Calculated properties

crystal & case & theory & As Bader charge averaged over 2 atoms located 2.7 Å from the center of the defect [e] & Ga Bader charge averaged over 2 atoms located 2.9 Å from the center of the defect [e] & Bader charge on a single As atom at 2.9 Å from the defect centre [e] & Bader charge on a single Ga atom at 3.0 Å from the defect centre [e] & Ga Bader charge averaged over 2 atoms located 4.1 Å from the center of the defect [e] & Ga Bader charge averaged over 2 atoms located 4.2 Å from the center of the defect [e] \\
\hline
zinc-blende gallium arsenide & nitrogen-silicon pair (N_As–Si_Ga), q = -1 & r²SCAN & -0.67 & 0.92 & -0.58 & 0.55 & 0.64 & 0.65 \\